DFT results

Formula  Case  Functional  Remark  ¹⁷O quadrupolar coupling constant C_Q [MHz]  EFG tensor asymmetry
non-crystalline InGaZnO₄  O atom (neighbours Ga at 1.83 Å (which has 4 O), Zn at 1.93 Å (4 O), Zn at 1.98 Å (5 O); 3.64 Å from the defect) at an O vacancy holding one H (charge -1; as H on metal; the missing O was bonded to 1 In, 1 Ga and 1 Zn; nearest metals Ga at 1.4 Å, In at 1.7 Å, Zn at 2.2 Å, Zn at 3.3 Å and In at 3.5 Å)  r2SCAN  such values missed their lab check; a learned potential made the glass; metals trap two of the electrons, and in HSE06 such forms are almost never as stable as charge +1  4.47  0.36